| Formula | Symmetry | Functional | Bulk modulus [GPa] |
|---|---|---|---|
| SrRh2SiGe | P4/nmm | GGA-PBEsol | 127 |